First-principles data

r2SCAN meta-GGA gives europium replacing strontium in tetragonal Sr4BiP2 (I-42d) (substituted fraction x = 1/16) an electronic density of states near the Fermi level (within about 0.4 eV) of 0.793 states/eV per atom, a spin polarization near EF of 18.08 %, a total spin moment ms of the cell of 5.753 Bohr magnetons and a largest atomic spin magnetic moment of 6.655 Bohr magnetons.